Calculations on the etch step (*O)3Si(OH) + HF(g) → (*O)3SiF + H2O(g) (HF replacing OH) on amorphous SiO2 with an OH coverage of 4.1 nm⁻² (Si site with initial Si–O bond lengths of 1.60, 1.63, 1.64 and 1.64 Å, cell area 1.45 nm²) with HSE06-D3(BJ)//r2SCAN+rVV10 (remark: r2SCAN+rVV10 missed its lab check on barriers; one patch of a glass that a learned potential made; one site of one small amorphous model; the surface is metastable, as it has a lower form) yield an activation barrier (from the adsorbed state) of 1.33 eV, a transition-state energy (relative to the separated reactants) of 0.80 eV and a reverse barrier (from the adsorbed products) of 1.22 eV.
With HSE06-D3(BJ)//r2SCAN+rVV10 with a CCSD(T) cluster correction, we obtain for the reaction GeH3CH3(g) → GeH2CH3* + H* (dissociative adsorption) at the two atoms of one dimer (bare Si and bare Si) on otherwise Cl-passivated Si(001)-2×1 surface (2.36 nm² simulation cell) (remark: r2SCAN+rVV10 missed its lab check on barriers) an activation barrier (from the adsorbed state) of 0.38 eV, a transition-state energy (relative to the separated reactants) of -0.42 eV and a reverse barrier of 2.27 eV.
With RPBE//r2SCAN+rVV10, we obtain for the etch step (*Si)2(*SiH)GeH + Cl2(g) → (*Si)2GeHCl + *SiHCl (Cl2 breaking the Ge-Si dimer bond) on Si0.5Ge0.5(100)-(2×1), with one H on each dimer atom (at a site where one Ge atom starts bonded to H at 1.54, Si at 2.40, Si at 2.41, Si at 2.44 Å, 1.22 nm² cell) (remark: r2SCAN+rVV10 missed its lab check on barriers; a lower path may exist; one random arrangement of the alloy) an activation barrier (from the adsorbed state) of 0.33 eV, a transition-state energy (relative to the separated reactants) of 0.42 eV, a reverse barrier of 2.75 eV and an overall barrier (largest rise from any state to a later one) of 0.42 eV.
With r2SCAN+rVV10, we obtain for the reaction Ru(chd)(CO)3 → Ru(chd)(CO)2* + CO (Ru(chd)(CO)3 = tricarbonyl(1,3-cyclohexadiene)ruthenium) on a-Si3N4 with 4.3 NH2/nm² and 4.3 NH/nm² (1.16 nm² periodic slab model) (remark: this method missed its lab check on barriers; its edge-sharing tetrahedra may be unusually reactive; one patch of a glass that a learned potential made; the slab has a lower form) an activation barrier (from the adsorbed state) of 1.63 eV and a transition-state energy (relative to the separated reactants) of 0.83 eV.